DFT results

[HSE06 hybrid DFT] Chevrel-phase Mo6NpSe8 (space group R-3), +1.5% biaxial strain in the (0001) plane, other dimensions held: max. atomic spin moment ms = 3.387 μ_B
[r2SCAN meta-GGA] Ca2N5W2 (space group C2/m), +4.5% shear strain between [010] and [001]: mean density of states in a window of roughly ±0.2 eV centred on EF = 0.179 states/eV per atom, E_strain = 5.684 meV per atom, shearing stress (τ) = 2.735 GPa
[MACE-MPA-0 (machine-learned potential)] C2Pd5Pt (space group C2): E_f = 0.25 eV atom⁻¹
[DFT (PBEsol)] NSc6Sn2 (space group P-3m1): mean density of states in a window of roughly ±0.2 eV centred on EF = 1.241 states/eV per atom
[HSE06 hybrid DFT] SrAg2SnS3Se (space group P1), -0.75% uniaxial strain along [010]: computed minimum direct energy gap = 1.857 eV, E_strain = 0.152 meV per atom, uniaxial normal stress (compression negative) = -0.214 GPa
[DFT (PBEsol)] MnO6Pb2W (space group C2/m), spins 120° spiral: average nearest-neighbor distance = 2.078 Å
[HSE06 hybrid DFT] CsI3Li2 (space group P-4m2): E_f = -1.53 eV atom⁻¹
[DFT-LDA] SV (space group Pnma), +1.6% uniaxial strain along [100]: mean density of states in a window of roughly ±0.2 eV centred on EF = 0.965 states/eV per atom